Calculated properties

When triclinic C12H12ClNO2S3 (space group P-1, No. 2) is calculated with r2SCAN+rVV10, the per-atom electron population of the occupied C(2p) states is 2.8, the mean energy of the filled carbon 2p states measured from the valence band edge is -5.39 eV, the per-atom electron population of the occupied H(1s) states is 0.6, the mean energy of the filled hydrogen 1s states measured from the valence band edge is -6.02 eV, the per-atom electron population of the occupied O(2p) states is 4.7 and the mean energy of the filled oxygen 2p states measured from the valence band edge is -3.43 eV.